Relaxed structures from a DFT study of C on O's site next to Lu on Hf's site in HfO2 (P21/c)

They can include metastable forms and reference structures, such as a clean host or a free molecule. Learned potentials proposed many of the starting structures, and made any amorphous part.

A periodic cell (CHf47LuO95, charge +2, net moment 1 μB), relaxed in r2SCAN:
144
Lattice="-4.2421 10.3633 -5.2226 4.2421 10.3633 5.2226 11.0983 -5.1817 -5.2226" pbc="T T T"
Lu 7.675 7.685 -8.923
O 6.136 6.445 -7.843
O 6.643 3.921 -7.732
O 6.616 9.156 -7.699
C 8.971 6.018 -7.325
O 3.336 6.942 -7.002
O 8.432 1.892 -6.924
Hf 5.059 2.777 -6.765
Hf -0.028 8.017 -6.724
Hf 5.045 8.029 -6.737
O 9.172 4.828 -6.564
Hf 7.292 0.233 -6.31
Hf 2.193 5.401 -6.318
Hf 7.036 5.382 -6.271
Hf 2.203 10.61 -6.327
Hf 7.298 10.582 -6.305
O 9.017 -0.817 -6.088
O 3.919 9.554 -6.052
O 3.944 4.334 -6.037
O 8.984 9.377 -6.024
O -1.219 9.6 -5.934
O 5.741 11.719 -5.353
O 10.982 -3.902 -5.337
O 5.714 1.354 -5.323
O 10.857 1.36 -5.348
O 0.622 6.52 -5.321
O 5.647 6.553 -5.277
O 10.884 6.565 -5.31
O 0.603 11.679 -5.306
O 10.843 11.701 -5.333
O 6.222 3.858 -5.105
O 1.163 9.013 -5.133
O 6.217 9.04 -5.101
O 8.057 6.116 -4.565
O 8.016 0.861 -4.403
O 2.907 5.998 -4.384
O 2.937 11.235 -4.417
O 8.061 11.225 -4.428
Hf 9.739 -0.182 -4.153
Hf 4.611 4.947 -4.085
Hf 9.79 5.083 -4.127
Hf -0.313 10.092 -4.088
Hf 9.772 10.138 -4.132
Hf 4.659 10.16 -4.131
Hf 9.786 15.33 -4.131
Hf 6.871 2.388 -3.694
Hf 11.955 2.386 -3.724
Hf 1.798 7.54 -3.702
Hf 6.862 7.577 -3.684
Hf 12.014 7.582 -3.68
Hf 6.874 12.739 -3.72
Hf 1.811 12.758 -3.695
Hf 12.012 12.751 -3.704
O 8.6 3.522 -3.543
O -1.49 8.463 -3.533
O -2.145 11.007 -3.462
O 8.599 -1.729 -3.445
O 3.469 3.422 -3.391
O 3.51 8.617 -3.447
O 8.583 8.654 -3.396
O -1.542 13.771 -3.363
O 3.523 13.828 -3.423
O 8.606 13.805 -3.447
O 5.294 1.269 -2.705
O 10.397 1.29 -2.747
O 0.188 6.443 -2.694
O 5.302 6.429 -2.704
O 10.419 6.446 -2.719
O 0.317 11.611 -2.709
O 5.307 11.624 -2.73
O 10.434 11.607 -2.72
O 5.276 16.824 -2.712
O 5.788 -1.238 -2.502
O 0.693 3.931 -2.512
O 5.781 3.921 -2.491
O 10.915 3.956 -2.523
O 0.745 9.103 -2.514
O 5.798 9.105 -2.491
O 10.904 9.102 -2.499
O 0.746 14.303 -2.468
O 5.83 14.306 -2.513
O 12.71 1.715 -1.814
O 7.622 1.769 -1.821
O 2.505 6.909 -1.795
O 7.635 6.872 -1.834
O 12.737 6.926 -1.778
O 2.542 12.114 -1.767
O 7.606 12.075 -1.81
O 2.48 17.33 -1.752
O 2.444 1.728 -1.689
Hf 9.354 2.832 -1.552
Hf -0.847 7.94 -1.601
Hf -0.878 2.82 -1.524
Hf 4.203 2.786 -1.492
Hf 4.234 7.972 -1.52
Hf 9.328 8.004 -1.512
Hf -0.774 13.213 -1.517
Hf 4.256 13.182 -1.52
Hf 1.257 0.13 -1.198
Hf 1.332 5.391 -1.076
Hf 6.438 5.387 -1.085
Hf 11.574 5.402 -1.075
Hf 1.36 10.604 -1.084
Hf 6.428 10.573 -1.076
Hf 1.354 15.782 -1.063
O 3.046 4.312 -0.787
O 8.175 4.326 -0.826
O 13.307 4.327 -0.812
O 3.045 9.492 -0.825
O 8.14 9.481 -0.779
O 3.084 14.716 -0.814
O 4.87 6.505 -0.104
O 10.002 6.529 -0.107
O 4.864 11.69 -0.113
O 0.176 3.907 0.047
O 5.363 3.837 0.121
O 10.49 3.856 0.092
O 5.355 9.013 0.111
O 0.09 9.059 0.056
O 10.471 9.052 0.109
O 0.266 14.236 0.118
O 5.38 14.197 0.108
O 0.289 19.392 0.109
O 2.041 6.021 0.836
O 7.194 6.058 0.814
O 12.316 6.053 0.827
O 2.044 11.201 0.83
O 7.164 11.228 0.837
O 2.029 16.345 0.881
Hf 3.786 4.962 1.1
Hf 8.921 4.979 1.082
Hf 3.768 10.133 1.064
Hf 8.895 10.159 1.102
Hf 3.803 15.329 1.083
Hf 6.01 7.543 1.519
Hf 11.108 7.57 1.523
Hf 5.985 12.735 1.534
O 2.589 8.621 1.779
O 2.654 13.785 1.787
O 7.694 8.678 1.855
O 4.438 6.436 2.503
O 4.417 11.602 2.479
O 4.889 9.092 2.69
Hf 3.32 7.952 3.689

A periodic cell (CHf47LuO95, net moment 1 μB), relaxed in r2SCAN:
144
Lattice="-4.2421 10.3633 -5.2226 4.2421 10.3633 5.2226 11.0983 -5.1817 -5.2226" pbc="T T T"
Lu 7.713 7.602 -8.905
O 6.12 6.367 -7.896
O 6.627 3.845 -7.766
O 6.616 9.166 -7.683
O 8.478 1.707 -7.034
O 3.37 6.914 -7.012
Hf 5.045 2.766 -6.756
Hf -0.006 8 -6.739
Hf 5.105 7.986 -6.735
Hf 7.121 5.267 -6.36
Hf 7.299 0.211 -6.31
Hf 2.2 5.404 -6.312
Hf 2.195 10.582 -6.308
Hf 7.315 10.609 -6.312
C 8.446 6.946 -6.207
O 9.096 9.62 -6.052
O 8.997 -0.875 -6.024
O 3.93 4.321 -6.029
O 8.977 4.288 -6.034
O -1.18 9.494 -6.029
O 3.912 9.497 -6.033
O 10.809 -3.875 -5.364
O 5.72 1.329 -5.333
O 10.851 1.358 -5.336
O 0.63 6.519 -5.334
O 5.717 6.497 -5.266
O 10.952 6.518 -5.32
O 0.625 11.698 -5.324
O 5.724 11.718 -5.343
O 10.869 11.71 -5.327
O 6.2 3.835 -5.072
O 1.134 9.03 -5.109
O 6.218 9.051 -5.106
O 8.289 6.408 -4.839
O 8.049 0.899 -4.418
O 2.918 6.04 -4.393
O -2.185 11.148 -4.356
O 2.937 11.241 -4.417
O 8.032 11.243 -4.402
Hf 9.825 4.959 -4.189
Hf 9.755 15.321 -4.16
Hf 9.76 -0.204 -4.133
Hf 4.621 4.964 -4.099
Hf -0.461 10.158 -4.122
Hf 4.638 10.157 -4.14
Hf 9.76 10.169 -4.133
Hf 6.862 2.372 -3.684
Hf 11.998 2.373 -3.702
Hf 1.751 7.564 -3.691
Hf 6.833 7.615 -3.706
Hf 12.019 7.551 -3.689
Hf 6.846 12.742 -3.711
Hf 11.992 12.721 -3.71
Hf 1.765 12.756 -3.693
O 8.602 -1.734 -3.418
O 3.469 3.447 -3.4
O 8.525 3.597 -3.41
O -1.617 8.605 -3.431
O 3.486 8.636 -3.416
O 8.561 8.69 -3.413
O 3.503 13.824 -3.419
O 8.563 13.815 -3.426
O -1.545 13.795 -3.301
O 10.414 6.435 -2.755
O 5.3 1.255 -2.717
O 10.402 1.297 -2.74
O 0.193 6.434 -2.718
O 5.297 6.446 -2.706
O 0.204 11.639 -2.7
O 5.295 11.604 -2.721
O 10.402 11.605 -2.719
O 5.309 16.803 -2.728
O 5.801 -1.252 -2.5
O 0.695 3.923 -2.498
O 5.772 3.928 -2.481
O 10.899 3.938 -2.527
O 0.681 9.111 -2.487
O 5.809 9.082 -2.504
O 10.896 9.093 -2.498
O 0.803 14.345 -2.509
O 5.806 14.291 -2.498
O 7.688 6.777 -1.971
O 2.496 1.72 -1.778
O 7.625 1.728 -1.817
O 12.707 1.766 -1.797
O 2.498 6.908 -1.782
O 12.718 6.914 -1.795
O 2.523 12.096 -1.799
O 7.593 12.069 -1.803
O 2.52 17.271 -1.81
Hf 9.338 7.982 -1.551
Hf -0.886 2.809 -1.508
Hf 4.21 2.803 -1.5
Hf 9.333 2.833 -1.536
Hf -0.912 7.99 -1.533
Hf 4.212 7.975 -1.51
Hf 4.238 13.178 -1.517
Hf -0.79 13.237 -1.442
Hf 1.313 5.391 -1.075
Hf 6.434 5.393 -1.089
Hf 11.546 5.404 -1.102
Hf 1.363 10.589 -1.097
Hf 6.428 10.564 -1.078
Hf 1.359 15.785 -1.084
Hf 1.327 0.215 -1.048
O 3.03 4.296 -0.769
O 8.136 4.293 -0.782
O 13.258 4.313 -0.826
O 8.132 9.442 -0.797
O 3.069 9.502 -0.81
O 3.074 14.685 -0.803
O 4.872 6.512 -0.103
O 9.974 6.52 -0.132
O 4.874 11.693 -0.11
O 5.358 3.848 0.114
O 0.2 3.895 0.076
O 10.465 3.857 0.096
O 0.235 9.047 0.112
O 5.369 9.022 0.113
O 10.466 9.029 0.113
O 0.275 14.229 0.134
O 5.378 14.203 0.116
O 0.237 19.382 0.105
O 2.051 6.021 0.841
O 12.274 6.04 0.806
O 7.207 6.094 0.769
O 2.103 11.225 0.825
O 7.184 11.227 0.806
O 2.085 16.403 0.816
Hf 3.785 4.945 1.125
Hf 8.901 4.971 1.083
Hf 3.805 10.148 1.103
Hf 8.898 10.135 1.092
Hf 3.807 15.324 1.095
Hf 6.003 7.56 1.528
Hf 11.121 7.557 1.521
Hf 5.997 12.726 1.535
O 2.624 8.631 1.787
O 7.723 8.647 1.815
O 2.628 13.822 1.809
O 4.427 6.454 2.508
O 4.437 11.623 2.502
O 4.932 9.112 2.732
Hf 3.358 7.992 3.697
